Simulation summary

ordered PtS0.5Se0.75Te0.75, bismuth incorporated on the tellurium sublattice (site 1 of 3) in a sheet, 1-in-6 replacement by r2SCAN+D3(BJ) => ΔE_sub 0.2 eV
YbBr2 (Pnnm, #58), (010) facet, slab thickness = 10.1 Å by r²SCAN => specific surface energy 0.3 J m-2
Ni3In (P63/mmc), W substituting for Ni, 1 in 18 by PBEsol => ΔE_sub 0.8 eV
1T-NbTe2, bismuth incorporated on the tellurium sublattice, 5.56% Bi substitution by HSE06+D3(BJ) (remark: doubtful: the cells may differ in a second way, such as a distortion that only some of them made, so their differences needn't come from the stated change) => mean density of states in a window of roughly ±0.4 eV centred on E_F 0.329 states/eV per atom
Ga8Ge (C2/m, #12), tin incorporated on the gallium sublattice (next to 8 Ga and 1 Ge), 1-in-24 replacement by PBEsol => a-axis lattice constant 2.817 Å, lattice parameter b 15.77 Å, lattice constant c 7.581 Å, ⟨d_NN⟩ (dopant site, 9-fold coordination) 2.920 Å, change in cell volume per atom 2.200 %
trigonal K2SiH6 by MS1 => directionally averaged hole effective mass (harmonic mean) 1.090 m0
ordered W0.75Mo0.25S0.5Te1.5 (Pmm2, #25), niobium incorporated on the tungsten sublattice (site 3 of 3), 1-in-6 replacement by PET-MAD-S 1.6 (machine-learned potential) (remark: doubtful: it includes the strain energy of another functional's geometry) => ΔE_sub -1.4 eV
Ga4B2As3Sb3 (P3m1, #156) by LAK (remark: doubtful: it includes the strain energy of another functional's geometry) => E_form 0.1 eV per atom
Rh2CoSe6, (100) film, about 9 Å thick (on the ordered crystal's own axes), with Te for the outermost Se by rMS-RPBEl (remark: doubtful: the average over energy may be far from the value at the Fermi level itself, and can even change the other way) => mean density of states in a window of roughly ±0.2 eV centred on E_F 0.639 states/eV per atom
SnInMg2Ba8 (I4/mmm, #139) by PET-MAD-S 1.6 (machine-learned potential) => VRH shear modulus G 7.86 GPa, polycrystalline Young's modulus (Hill) 19.44 GPa, maximum zone-centre vibrational frequency of the computational cell 157.0 1/cm, mixing enthalpy with respect to P4/mmm Ba4MgIn and P4/mmm Ba4MgSn -5.366 meV atom⁻¹, Hill-averaged Poisson ratio 0.237, longitudinal wave velocity of the polycrystalline aggregate 2.405 km/s
Y3Sc3In2N8 (P2/m) by MACE-MPA-0 (machine-learned potential) => E_form -1.3 eV per atom
YPtPdIn (F-43m) by r²SCAN => mean density of states in a window of roughly ±0.4 eV centred on E_F 0.464 states/eV per atom
Sr2NF (Fd-3m, #227), (001) facet, slab thickness = 13.2 Å by vdW-DF2 (remark: doubtful: it includes the strain energy of another functional's geometry) => specific surface energy 0.5 J m-2
Ti2Ni-type RhHf2, scandium incorporated on the hafnium sublattice (6-fold site), 1-in-16 replacement by r2SCAN+SOC (remark: doubtful: it includes the strain energy of another functional's geometry) => ΔE_sub 0.0 eV
Pb10Al2Mg3S15 (Cm, #8), large pair separation by rev-vdW-DF2 => calculated widest band gap in the vicinity of the Fermi level 0.698 eV
Fe2V3 (P4/mmm, #123), (101) facet, slab thickness = 11.2 Å by r²SCAN (remark: doubtful) => mean density of states in a window of roughly ±0.2 eV centred on E_F 0.766 states/eV per atom, largest local magnetic moment (spin contribution) 2.924 μB
La4As2TeS (Imma), (110) surface, 9.2 Å film by HSE06 => calculated bandgap energy 0.0 eV
Cs4RuO4 (I4/m) by r²SCAN (remark: not the ground state; doubtful) => directionally averaged hole effective mass (harmonic mean) 3.070 m0
RuNa2F6 (P-31m, #162) by r²SCAN (remark: doubtful: the run may have ended in a false, metastable or unconverged electronic or spin state) => mean density of states in a window of roughly ±0.4 eV centred on E_F 0.341 states/eV per atom, spin polarization ratio near the Fermi energy -100 %
CuSrCl4 (I4/mcm, #140) by HSE06 => total magnetic moment per atom 0.2 μ_B/atom
CoNiCuAl3 (P4mm), (110) surface, 8.1 Å film by r²SCAN (remark: doubtful) => electron work function 4.8 eV
HgCd2S3 (Imm2, #44) by PBEsol => median photon energy hν for optical transitions 4.305 eV
Sn3HfTe4 (I4mm, #107) by r²SCAN => mean density of states in a window of roughly ±0.4 eV centred on E_F 0.713 states/eV per atom
Sn3InSe4 (P4/mmm, #123) by r²SCAN => mean atomic volume 27 A^3/atom